HSEsol predicts that a 2D sheet of 1T-SnSSe (1 layer) has a calculated Eg (direct) of 2.088 eV.